Simulation summary

- Sn3PbS4 (tin lead sulfide) (#221): PBE (remark: doubtful: the cell and its end members may not have kept one structure) enthalpy of mixing ΔH_mix from the Fm-3m end members PbS and SnS 5.756 meV/atom
- SnPbS2 (tin lead sulfide) (#123): HSE06 (remark: doubtful: it includes the strain energy of another functional's geometry) enthalpy of mixing ΔH_mix from the Fm-3m end members PbS and SnS 3.209 meV/atom